{"compound": "freestanding polar orthorhombic (Pmn2_1) HfO2 (110) slab with 5 cation layers", "system": "indexed on a 3.4 × 5.1 × 3.8 Å cell, with 2 × (O replaced by NH) on each face per 47 Å² cell", "method": "r²SCAN+rVV10", "remark": "not checked against measurements", "mean cation–anion bond length in cation layer 1 (numbered from the surface, average of the two faces) [Å]": 2.126, "mean cation–anion bond length in cation layer 2 (numbered from the surface, average of the two faces) [Å]": 2.130, "mean cation–anion bond length in cation layer 3 (numbered from the surface, average of the two faces) [Å]": 2.128}
{"compound": "isolated slab with 6 metal-atom layers built from bulk P42/nmc ZrO2 in the (001) orientation", "system": "indexed on a 3.6 × 3.6 × 5.2 Å cell, 1×2 cell, bare", "method": "r²SCAN+rVV10", "remark": "not checked against measurements", "mean cation–anion bond length in cation layer 1 (numbered from the surface, average of the two faces) [Å]": 2.054, "mean cation–anion bond length in cation layer 2 (numbered from the surface, average of the two faces) [Å]": 2.117, "mean cation–anion bond length in cation layer 3 (numbered from the surface, average of the two faces) [Å]": 2.137}